CeGdS3 [Pnma, orthorhombic] by r2SCAN meta-GGA → electron effective mass along [010] 0.51 mₑ, electron effective mass along c 0.62 mₑ, conduction-band effective mass along a 0.63 mₑ
Tl2InMoF6 [Pmmn] by r2SCAN+U → conduction-band effective mass along a 0.56 mₑ, electron effective mass along [010] 0.67 mₑ, electron effective mass along c 1.4 mₑ
Ta2VO6 [C2/m] by r2SCAN+U → electron effective mass along [010] 0.64 mₑ, electron effective mass perpendicular to the bc plane 2.3 mₑ, electron effective mass along c 6.3 mₑ
SrMgAsBr [R-3m, rhombohedral] by r2SCAN+rVV10 → conduction-band effective mass parallel to the ab plane 0.31 mₑ, electron effective mass along c 1.7 mₑ
LaBiO2Te [I4mm, tetragonal] by r2SCAN meta-GGA → conduction-band effective mass parallel to the ab plane 0.16 mₑ, electron effective mass along c 1.0 mₑ
Li10N3Cl [P-6m2] by r2SCAN meta-GGA → conduction-band effective mass parallel to the ab plane 0.41 mₑ, electron effective mass along c 0.38 mₑ
AmOS [Cmce] by r2SCAN meta-GGA → electron effective mass along [010] 11 mₑ, electron effective mass along c 18 mₑ
Sr6Te5 [C2/m, monoclinic] by r2SCAN+rVV10 → electron effective mass at 13° from [10−1] 0.50 mₑ, electron effective mass at 13° from [101] 0.52 mₑ, electron effective mass along [010] 0.59 mₑ
Gd3FeGaS7 [P63] by r2SCAN meta-GGA → electron effective mass along c 1.9 mₑ
ordered Ba0.5Sr1.5NH [Cm, monoclinic] by r2SCAN meta-GGA → electron effective mass along [010] 0.85 mₑ, electron effective mass at 4° from the c axis 1.3 mₑ, effective electron mass at 4° to the a* axis 3.5 mₑ
KEuCr2O8 [C2/m, monoclinic] by r2SCAN meta-GGA → conduction-band effective mass along a 10 mₑ, electron effective mass along [010] 25 mₑ
CrMo2Se2S4 [R3m] by r2SCAN+rVV10 → conduction-band effective mass parallel to the ab plane 1.1 mₑ
AgOF2 [C2, monoclinic] by r2SCAN+rVV10 → electron effective mass at 8° from the c axis 7.8 mₑ, electron effective mass along [010] 14 mₑ
CsRbGeO2Se [C2/m, monoclinic] by r2SCAN+rVV10 → effective electron mass at 16° to the a* axis 0.30 mₑ, electron effective mass along [010] 0.49 mₑ, electron effective mass at 16° from the c axis 0.50 mₑ
C3H5N5O2 [C2/c, monoclinic] by r2SCAN+rVV10 → conduction-band effective mass along a 5.6 mₑ, electron effective mass along [010] 6.3 mₑ
Pr2TeS2 [P-3m1, trigonal] by r2SCAN+rVV10 → conduction-band effective mass parallel to the ab plane 0.48 mₑ, electron effective mass along c 0.81 mₑ
Cs3ScCl6 [C2/c, monoclinic] by r2SCAN+rVV10 → electron effective mass along [010] 5.0 mₑ, electron effective mass at 4° from the c axis 32 mₑ
ordered Mg0.5Zn0.5Se [P3m1, trigonal] by r2SCAN+rVV10 → conduction-band effective mass parallel to the ab plane 0.15 mₑ, electron effective mass along c 0.20 mₑ
YInBr6 [C2, monoclinic] by r2SCAN+rVV10 → effective electron mass at 18° to the a* axis 0.70 mₑ, electron effective mass along [010] 0.83 mₑ, electron effective mass at 18° from the c axis 2.0 mₑ
K2LiSrBr5 [Cmc21, orthorhombic] by r2SCAN+rVV10 → conduction-band effective mass along a 0.34 mₑ, electron effective mass along c 0.41 mₑ, electron effective mass along [010] 0.47 mₑ
K3HgNi2F9 [P-3m1, trigonal] by r2SCAN+U → conduction-band effective mass parallel to the ab plane 0.72 mₑ, electron effective mass along c 0.80 mₑ
RbMnPaO5 [Cc, monoclinic] by r2SCAN+U → electron effective mass perpendicular to the bc plane 2.8 mₑ, electron effective mass along [010] 4.4 mₑ, electron effective mass along c 21 mₑ
CsPb2PdBr8 [P-1, triclinic] by r2SCAN+rVV10 → electron effective mass at 14° from [11−1] 3.6 mₑ, electron effective mass at 14° from [1−11] 4.7 mₑ, electron effective mass at 6° from [011] 9.2 mₑ
Rb2NaPdF6 [I4/mmm, tetragonal] by r2SCAN meta-GGA → conduction-band effective mass parallel to the ab plane 2.2 mₑ, electron effective mass along c 12 mₑ